Q: What does r2SCAN give for an O atom (bonded to 1 In, 1 Ga and 2 Zn; 3.48 Å from the defect) at an O vacancy holding one H (charge +1; as H on metal; the missing O was bonded to 1 In and 3 Zn; nearest metals Zn at 1.9 Å, Zn at 2.0 Å, In at 2.0 Å, Zn at 2.8 Å and Zn at 3.3 Å) in amorphous InGaZnO<sub>4</sub> (a-InGaZnO<sub>4</sub>) (remark: not checked against measurements; a learned potential made the glass; includes a lasting rearrangement of the glass; without the cell's charged background, about 0.2 eV higher per unit of positive charge; with the core hole its sign may differ)?
A: The initial-state oxygen 1s core-electron binding energy minus its mean value in the film without defects is 0.11 eV and the O 1s binding energy shift in the initial-state approximation, relative to the same atom without the defect is -0.01 eV.